## NH3 adsorbed on Rh(111) precovered with 1.9 (Cp) per nm², 1.57 nm² cell
rev-vdW-DF2 results
minimum adsorbate–surface N–Rh distance: 2.14 Å
intramolecular N–H bond length of the adsorbed species: 1.02 Å

## beta-Si3N4, H interstitial defect, charge -1, atom: Si with 1 H at 1.59 Å and 4 N at 1.74 to 1.85 Å, 1.6 Å from the defect
PBEsol ΔSCF on r2SCAN geometries results
remark: such values missed their lab check; the frozen core may make Si's shifts 10 to 20% too large
Si 2p binding energy shift with respect to the pristine bulk: -1.04 eV

## In-Ga-Zn oxide (amorphous, 1:3:2 metal atomic ratio), O atom (neighbours Ga at 1.88 Å (which has 4 O), Ga at 1.90 Å (4 O), Ga at 1.99 Å (5 O); 3.3 Å from the defect) at an O vacancy (charge +2; the missing O was bonded to 1 In, 1 Ga and 1 Zn; nearest metals Zn at 2.4 Å, In at 2.5 Å, Ga at 2.8 Å, Zn at 3.1 Å and Zn at 3.3 Å), broadening width 1 eV, energies corrected to reproduce the experimental peak in ZnO
r2SCAN with half a core hole results
remark: such values missed their lab check; a learned potential made the glass
E_onset (O K-edge, σ = 0.25 Mb): 532.57 eV
center of mass of the O K-edge XAS spectrum between 528 and 548 eV: 539.09 eV
O K-edge NEXAFS peak position (1st of 3): 534.9 eV
O K-edge absorption peak energy (2nd of 3 peaks): 537.0 eV
E_peak (O K-edge absorption, peak 3 of 3): 542.5 eV

## gas-phase dissociative ionization e⁻ + InMe2(iPr) → InMe2⁺ + iPr + 2 e⁻
CCSD(T)//ωB97X-D3(BJ) results
remark: not checked against measurements
thermodynamic threshold energy at 0 K: 8.21 eV

## zinc-blende GaP (space group F-43m), Cl at the P position, defect charge of +2
HSE results
Cl self-force constant (same in all directions): 2.4 eV/Å²

## pristine Ir(111), surface Ir atom (bonded to 9 Ir, and to I of the adsorbate; level with the adsorbate-free surface's top heavy atom; one of 6 alike) beside reacted TiI4 (split into I2Ti (on Ir) and 2 × I (on Ir)), coverage = 0.98/nm2
r2SCAN+rVV10 results
remark: other products may be lower
length of the shortest iridium–iridium bond: 2.64 Å
longest Ir–Ir bond length: 2.77 Å
Ir(surface)-I(adsorbate) bond distance: 2.73 Å

## Sn–O bond cleavage in Sn(OH)3-OSn(OH)3 (a cluster model of SnO2) by F⁻ in aqueous solution, 6 additional explicit water molecules, 1 M etchant, pathway in which the metal first binds the incoming group
PBE0-D3(BJ)/SMD//B3LYP-D4 results
remark: this method missed its lab check; rough, as its top isn't a saddle; a lower path may exist; the metal has fewer neighbors than in many solids, so may react far more easily than its film; the metal may hold too few waters; ωB97M-V's barriers on metals are below measured ones; forms with a further bridge, which can be much lower, were left out
Gibbs free energy barrier at 25 °C (largest rise from the reactants or any preceding minimum): 68.7 kJ mol⁻¹
log10 of the Eyring rate constant per bond (s⁻¹) at 25 °C and 1 M etchant: 0.8

## freestanding ZrO2 membrane with (011) faces and 8 cation layers, derived from the polar oIII polymorph (Pca2_1), 4 adsorbed H2O per face in a 38 Å² cell, negative face given 1 H⁺ taken from the positive face, polar direction c
r2SCAN+rVV10 results
remark: not checked against measurements
ECN of cation layer 7 from the P+ surface: 6.7
ECN of cation layer 8 from the P+ surface: 6.4